DFT results

## cesium iron bromide Cs2FeBr6 (Fm-3m, no. 225)
r2SCAN+U results
volumetric mass density: 4.33 g/cm3
E_hull (compound itself excluded from the hull): 69 meV/atom
D(EF): 0.86 per eV per atom

## LaNi2Zn2 intermetallic (I4/mmm, no. 139)
LDA results
volumetric mass density: 7.96 g/cm3
D(EF): 0.78 per eV per atom

## U2Se4S (P42/nmc, no. 137)
r2SCAN results
volumetric mass density: 8.57 g/cm3
E_hull (compound itself excluded from the hull): 68 meV/atom
cohesive energy (E_coh): 4.82 eV/atom
D(EF): 0.97 per eV per atom

## norrishite (KLiMn2Si4O12)
r2SCAN+U results
volumetric mass density: 3.24 g/cm3
E_hull (compound itself excluded from the hull): -24 meV/atom
expt.: density 3.25 g/cm³ (norrishite 1M, single crystal, measured specific gravity)

## CsCr2F6 (Imma)
r2SCAN+U results
volumetric mass density: 4.03 g/cm3
E_hull (compound itself excluded from the hull): -2 meV/atom

## iron nickel antimonide FeNiSb4 (P2/m, no. 10)
r2SCAN results
volumetric mass density: 7.99 g/cm3
E_hull (compound itself excluded from the hull): 41 meV/atom
cohesive energy (E_coh): 3.31 eV/atom
D(EF): 0.25 per eV per atom
expt.: Fe0.5Ni0.5Sb2 (alloy, loellingite, Pnnm): density 8.12 g/cm³

## thallium aluminum telluride TlAlTe2 (C2/m, no. 12)
r2SCAN+rVV10 results
volumetric mass density: 6.15 g/cm3
E_hull (compound itself excluded from the hull): 67 meV/atom
cohesive energy (E_coh): 3.26 eV/atom

## AgInSe2 (Pna21)
r2SCAN+rVV10 results
volumetric mass density: 5.72 g/cm3
E_hull (compound itself excluded from the hull): -17 meV/atom
cohesive energy (E_coh): 3.30 eV/atom
expt.: AgInSe2 (I-42d): cohesive energy 3.122 eV per atom (heat of atomization); AgInSe2 (chalcopyrite, I-42d): density 5.81 g/cm³ (X-ray)